Crystal, Symmetry, Case, expt., Theory, Result
CdHg2Zn2Se5, Imm2, "(100) surface, 8.3 Å film", -, HSE, surface energy 0.24 J m-2
C15 Cr2Nb, -, -, -, SCAN, "near-Fermi-level density of states (DOS, window half-width ≈ 0.4 eV) 1.039 states/eV per atom"
K2TeIBr3, Fmm2, -, -, GGA-PBEsol, longitudinal wave velocity of the polycrystalline aggregate 2.196 km/s; polycrystalline transverse sound velocity 1.206 km/s; Debye temperature from elastic constants 120.2 K
Sn4TeS7, "P3m1, No. 156", -, -, PET-OMat-S+D3(BJ) (machine-learned potential), cell volume per atom 24.0 A^3/atom
A15 Nb3Pt, Pm-3n, -, -, HSE, "near-Fermi-level density of states (DOS, window half-width ≈ 0.4 eV) 0.883 states/eV per atom"
SnNiMg14, "P-6m2, No. 187", "B(i) (q = 0) center, 32-atom host supercell", -, DFT-LDA, "near-Fermi-level density of states (DOS, window half-width ≈ 0.4 eV) 0.390 states/eV per atom"
A15 Ta3Au, Pm-3n, "Y substituting for Ta, 1 in 24", -, r²SCAN, energy of substitution 0.51 eV
CaPd2Sn, -, "(001) film, about 11 Å thick (on the ordered crystal's own axes), with Cd for the outermost Ca", -, HSE, calculated band gap 0.00 eV
beta-gallium selenide, -, -, band gap 2.09 eV (hexagonal), DD-PBE0, calculated widest DOS gap near the Fermi level E_F 1.860 eV; calculated HOMO-LUMO gap 1.860 eV
Ca2Cu3, -, "(10-10) film, about 11 Å thick, with Li for the outermost Ca", -, GGA-PBEsol, mean nearest-neighbour distance 2.506 Å; height difference Δz between the highest and lowest atoms 9.273 Å; d_NN between a substituted site and the rest of the film 2.476 Å
MoScO2, "R-3m, No. 166", "(11-20) face, d_slab = 7.6 Å", -, PBEsol+DMFT, largest local d moment surviving at long times in the paramagnet 0.823 Bohr magnetons; maximum equal-time d-shell moment 1.981 Bohr magnetons; mass enhancement m*/m 1.592
Hf3N2O3, "Cmc21, No. 36", "N(i) (q = 0) center, 32-atom host supercell", -, GGA-PBEsol, net μ_spin per cell 1 Bohr magnetons; maximum atom-resolved spin moment 0.203 Bohr magnetons
Al2CuCr, "P4/mmm, No. 123", "Cu(Al) (q = 0) center, 32-atom supercell, referenced to the pure elements", -, GGA-PBEsol, formation energy E_f 0.65 eV
NiPt3, "I4/mmm, No. 139", -, -, r²SCAN, "near-Fermi-level density of states (DOS, window half-width ≈ 0.2 eV) 1.268 states/eV per atom; average v_F 3.155 10⁵ m/s; spin polarisation in the vicinity of the Fermi level -40.40 %; maximum atom-resolved spin moment 0.922 Bohr magnetons"
Ti6NbBi, Amm2, -, -, vdW-DF2, cell volume per atom 19.4 A^3/atom
Sn2IrEu, "Cmcm, No. 63", "(010) face, d_slab = 5.5 Å", -, GGA-PBEsol, mean nearest-neighbour distance 2.845 Å; film thickness t from the outermost nuclear positions 3.596 Å; separation of the closest pair of atoms 2.745 Å